{"formula": "triclinic C20H22AuF6N2O6Sb", "sg": "P-1", "xc": "r2SCAN+rVV10", "electrons per atom (filled shells, O 2p)": 4.1, "band centre from the valence band top (filled shells, O 2p) [eV]": -4.58, "electrons per atom (filled shells, F 2p)": 5.6, "band centre from the valence band top (filled shells, F 2p) [eV]": -4.52}
{"formula": "cubic Zr2AgGa", "sg": "Fm-3m", "xc": "DFT (r2SCAN)", "electrons per atom (filled shells, Ga 4p)": 2.6, "band centre from the Fermi level (filled shells, Ga 4p) [eV]": -2.28}
{"formula": "monoclinic Tl4SeIF", "sg": "P21/m", "xc": "r2SCAN+rVV10", "electrons per atom (filled shells, I 5p)": 5.2, "band centre from the valence band top (filled shells, I 5p) [eV]": -2.29, "electrons per atom (filled shells, F 2p)": 5.6, "band centre from the valence band top (filled shells, F 2p) [eV]": -4.90}
{"formula": "tetragonal MgMnRh4Ga2", "sg": "P4/mmm", "xc": "DFT (r2SCAN)", "electrons per atom (filled shells, Mn 3d)": 5.5, "band centre from the Fermi level (filled shells, Mn 3d) [eV]": -2.87, "electrons per atom (filled shells, Rh 4d)": 8.5, "band centre from the Fermi level (filled shells, Rh 4d) [eV]": -2.55, "electrons per atom (filled shells, Ga 4s)": 1.2, "band centre from the Fermi level (filled shells, Ga 4s) [eV]": -7.28}
{"formula": "Sc6Pt2In", "sg": "Immm", "xc": "DFT (r2SCAN)", "electrons per atom (filled shells, In 5p)": 3.0, "band centre from the Fermi level (filled shells, In 5p) [eV]": -2.02}
{"formula": "tetragonal Mn3Pd4Ga", "sg": "I4/mmm", "xc": "DFT (r2SCAN)", "electrons per atom (filled shells, Ga 4p)": 2.5, "band centre from the Fermi level (filled shells, Ga 4p) [eV]": -3.83}
{"formula": "Mg3Rh", "sg": "Pmmn", "xc": "DFT (r2SCAN)", "electrons per atom (filled shells, Rh 4d)": 9.0, "band centre from the Fermi level (filled shells, Rh 4d) [eV]": -2.07}
{"formula": "PbS", "sg": "I4/mmm", "xc": "r2SCAN+rVV10", "electrons per atom (filled shells, Pb 6s)": 1.9, "band centre from the valence band top (filled shells, Pb 6s) [eV]": -7.18, "electrons per atom (filled shells, Pb 6p)": 1.6, "electrons per atom (filled shells, S 3p)": 4.7, "band centre from the valence band top (filled shells, S 3p) [eV]": -2.26}
{"formula": "monoclinic TaNbMo3", "sg": "C2/m", "xc": "DFT (r2SCAN)", "electrons per atom (filled shells, Ta 5d)": 3.9, "band centre from the Fermi level (filled shells, Ta 5d) [eV]": -2.20, "electrons per atom (filled shells, Nb 4d)": 4.2, "band centre from the Fermi level (filled shells, Nb 4d) [eV]": -2.18, "electrons per atom (filled shells, Mo 4d)": 5.2, "band centre from the Fermi level (filled shells, Mo 4d) [eV]": -2.36}
{"formula": "Fe3C-type Pt3Si", "xc": "DFT (r2SCAN)", "electrons per atom (filled shells, Pt 5d)": 9.0, "band centre from the Fermi level (filled shells, Pt 5d) [eV]": -3.76, "electrons per atom (filled shells, Si 3p)": 2.7, "band centre from the Fermi level (filled shells, Si 3p) [eV]": -5.84}
{"formula": "KGaTe3", "sg": "P1", "xc": "r2SCAN+rVV10", "electrons per atom (filled shells, K 3p)": 6.0, "band centre from the valence band top (filled shells, K 3p) [eV]": -14.16, "electrons per atom (filled shells, Ga 4s)": 1.1, "band centre from the valence band top (filled shells, Ga 4s) [eV]": -6.72, "electrons per atom (filled shells, Ga 4p)": 1.9, "electrons per atom (filled shells, Te 5s)": 1.8}
{"formula": "Hf3ZrS8", "sg": "R-3m", "xc": "r2SCAN+rVV10", "electrons per atom (filled shells, Hf 5d)": 2.6, "electrons per atom (filled shells, Zr 4d)": 2.6, "electrons per atom (filled shells, S 3p)": 4.6, "band centre from the valence band top (filled shells, S 3p) [eV]": -2.38}
{"formula": "tetragonal CaMgZnGa2", "sg": "I-4m2", "xc": "DFT (r2SCAN)", "electrons per atom (filled shells, Zn 3d)": 10, "band centre from the Fermi level (filled shells, Zn 3d) [eV]": -7.21, "electrons per atom (filled shells, Ga 4s)": 1.4, "band centre from the Fermi level (filled shells, Ga 4s) [eV]": -6.36, "electrons per atom (filled shells, Ga 4p)": 3.3, "band centre from the Fermi level (filled shells, Ga 4p) [eV]": -2.12}
{"formula": "tetragonal LaMg2Rh2", "sg": "I4/mmm", "xc": "DFT (r2SCAN)", "electrons per atom (filled shells, La 5d)": 2.1, "band centre from the Fermi level (filled shells, La 5d) [eV]": -2.38, "electrons per atom (filled shells, La 4f)": 0.2, "band centre from the Fermi level (filled shells, La 4f) [eV]": -1.84, "electrons per atom (filled shells, Rh 4d)": 8.7, "band centre from the Fermi level (filled shells, Rh 4d) [eV]": -2.10}
{"formula": "orthorhombic Zr3SnO", "sg": "Cmcm", "xc": "DFT (r2SCAN)", "electrons per atom (filled shells, O 2p)": 4.8, "band centre from the Fermi level (filled shells, O 2p) [eV]": -7.07}
{"formula": "orthorhombic RhPtB", "sg": "Fdd2", "xc": "DFT (r2SCAN)", "electrons per atom (filled shells, Rh 4d)": 8.2, "band centre from the Fermi level (filled shells, Rh 4d) [eV]": -3.19, "electrons per atom (filled shells, Pt 5d)": 8.9, "band centre from the Fermi level (filled shells, Pt 5d) [eV]": -3.64, "electrons per atom (filled shells, B 2p)": 2.4, "band centre from the Fermi level (filled shells, B 2p) [eV]": -4.98}